Calculations on cadmium substituting for aluminum in TiAlN2 in I41/amd, no. 141 (alloy with ordered site occupancies) with r²SCAN yield a Bader charge of Cd of 1.09 e, a magnetic moment of Cd of 0 μB, a relaxation volume of 9.3 Å³ and a shortest Cd-N distance of 2.17 Å. With r²SCAN, we obtain for cadmium diffusion via vacancies in RuTi in Pm-3m, no. 221 (replacing titanium, with a titanium-site vacancy as its partner) a Bader charge of Cd (in the lowest state) of 0.05 e, a magnetic moment of Cd (in the lowest state) of 0 μB, a relaxation volume (in the lowest state) of -2.7 Å³, a shortest Cd-Ru distance (in the lowest state) of 2.74 Å and a shortest Cd-Ti distance (in the lowest state) of 3.01 Å. With r2SCAN+rVV10, we obtain for one Cd atom on a substrate-free 1T-HfSe2 single layer with an isolated Se vacancy in the upper atomic plane of Se (at the site where it settles coming from above) a Bader charge of Cd of 0.09 e, a Hirshfeld moment of Cd of 0.00 μB, a net spin moment of 0.0 μB and a shortest Cd-Hf distance of 3.13 Å. With r²SCAN, we obtain for cadmium diffusion via vacancies in molybdenum phosphide in P-6m2, no. 187 (replacing molybdenum, with a molybdenum-site vacancy as its partner) (remark: a structure wasn't relaxed in its final electronic state) a Bader charge of Cd (at the transition state) of 0.67 e, a magnetic moment of Cd (at the transition state) of 0 μB, a relaxation volume (at the transition state) of 13.6 Å³, a shortest Cd-P distance (at the transition state) of 2.56 Å and a shortest Cd-Mo distance (at the transition state) of 3.14 Å.